Computed values

1. OH-terminated 4H-SiC(0001) (one OH per surface Si atom), reaction OH* + aniline → NHPh* + H2O, 10 Pa gas pressure, 0.98 nm² cell: transition-state theory on ωB97M-V//r²SCAN+rVV10 (remark: r2SCAN+rVV10 missed its lab check on sticking probabilities; a higher saddle may lie on the way; an unconfirmed saddle; on the hexagonally stacked one of this polytype's two terraces; with estimated vibrations) Arrhenius activation energy referenced to the adsorbed state at 250 °C 3.46 eV, lg(k/s⁻¹) for the reaction starting from the adsorbed state, 250 °C -20.7, log10 of the rate constant of the reverse reaction in s⁻¹ at 250 °C -7.1, base-10 logarithm of the reactive sticking coefficient, 250 °C -32.2
2. 2H-MoS2 (P63/mmc), interstitial Cr, in the growth that favours it most, with chemical potentials relative to the elements of -0.43 eV for Cr: r²SCAN+rVV10 with HSE06 band edges (remark: a lower state may be missing; not converged with the cell's size; the defect may not keep this charge in a larger cell; not checked against measurements) energy of formation for net charge +3 with the electron chemical potential at the VBM 0.79 eV
3. Al3Sc(111)/N-terminated TiN(111) coincidence interface with an interstitial H atom, energetically preferred interstitial site, solute coverage of one atom per 0.87 nm², surface unit cells matched 1:4, relative rotation 0°, -3.4% and -3.4% strain on TiN: r²SCAN (remark: not checked against measurements; an idealized interface, with no sites tried inside the TiN) segregation energy, E_seg, with the solute at an interstitial site in bulk Al3Sc as reference (negative for attraction) -0.90 eV
4. gas-phase dissociative ionization e⁻ + TiCl2(OtBu) → TiCl(OtBu) + Cl⁺ + 2 e⁻: r²SCAN-D4//ωB97X-D3(BJ) (remark: not checked against measurements) minimum energy thermochemically required for the reaction at 0 K 17.94 eV
5. Ge(100)-(2×1) with two H atoms per dimer, one at each end, Hf atom (in C6H18HfN3; bonded to 3 N, and to Ge of the surface) of the adsorbed product of the step Ge-H* + Hf(NMe2)4 → Ge-Hf(NMe2)3* + HNMe2, adsorbate coverage of 0.78 per nm²: r²SCAN+rVV10 (remark: the product may have lower forms) d(Hf–N) 2.00 Å, bond length between adsorbate Hf and surface Ge 2.78 Å, Δz above the uppermost heavy atom of the adsorbate-free surface 2.9 Å
6. MoCl5* → MoCl4* + Cl* on Mo(110) precovered with 3.6 C2H5/nm², cell cross-section 1.12 nm^2: RPBE//rev-vdW-DF2 (remark: the layer rearranges into a higher form than its reference, and a lower one may exist; it may split as it lands; only an estimate, as no saddle converged; further bonds break past the saddle) ETS − EIS, with the adsorbed reactant as initial state 0.30 eV
7. amorphous InGaZnO4, O atom (of a hydroxyl; neighbours Ga at 1.90 Å (which has 4 O), In at 2.17 Å (5 O); H at 0.981 Å; 0.98 Å from the defect) at interstitial H (charge +1; as a hydroxyl; nearest metals Ga at 2.5 Å, Ga at 2.6 Å, In at 2.6 Å, Ga at 2.9 Å and Zn at 3.1 Å), 1 eV broadening, energy scale calibrated to ZnO's measured peak: LAK with a full core hole on r²SCAN geometries (remark: such values missed their lab check; a learned potential made the glass) rising-edge energy at 0.25 Mb in the O K-edge absorption spectrum 533.91 eV, centre of gravity of the oxygen K-edge X-ray absorption spectrum over 528–548 eV 539.23 eV, energy position E_max of the only O K-edge XAS maximum 537.0 eV
8. I⁻ production by DEA to gas-phase GeBrI2 with GeBrI as the neutral fragment: PBE0-D3(BJ)//ωB97X-D3(BJ) (remark: not checked against measurements) minimum energy thermochemically required for the reaction at 0 K -1.83 eV
9. PBr2⁺ formation from gas-phase PBr3 (e⁻ + PBr3 → PBr2⁺ + Br + 2e⁻): PBE0-D3(BJ)//ωB97X-D3(BJ) (remark: not checked against measurements) minimum energy thermochemically required for the reaction at 0 K 11.06 eV
10. fluorine substituting for oxygen in amorphous indium gallium zinc oxide (In:Ga:Zn = 4:1:1), charge +1, as a fluoride ion, with F bonded to Ga at 1.97 Å, Ga at 2.21 Å, In at 2.30 Å: r²SCAN (remark: a learned potential made the glass) harmonic frequency of the defect's highest localized mode with the host clamped 351 cm-1, QTAIM charge of that F atom -0.80 e
11. pristine W(110), inhibitor layer of ethanethiol (bound by EtSH → C2H5S* + ½ H2), simulation cell cross-section 1.48 nm²: r²SCAN+rVV10 (remark: this method missed its lab check on layers' densities and losses; the full layer's count is a toss-up) areal density at saturation (limit: no sites left, or further molecules bound more than 2.0 eV less strongly than the first) 6.7 molecules per nm²
12. HfF4(100) with an extra HfF4 formula unit, reaction HfBr* + 3 F* → HfF3Br(g) at the added Hf atom (originally bonded to 6 F), 1.52 nm^2 surface supercell: HSE06-D3(BJ)//r²SCAN+rVV10 (remark: not checked against measurements) etch product desorption energy 1.64 eV